Calculated properties

Cs3CdBr5 (I4/mcm, #140) was studied in r²SCAN+rVV10, where its magnetic moment per atom equals 0.00 μ_B/atom. Within r2SCAN meta-GGA, Ba2NF (I41/amd) is found to have a magnetic moment per atom of 0.00 μ_B/atom. HfRuTe (F-43m, #216) was studied in DFT (PBE), where its magnetic moment per atom equals 0.00 μ_B/atom. Within DFT (PBE), RhIrSi (Pnma, #62) is found to have a magnetic moment per atom of 0.00 μ_B/atom.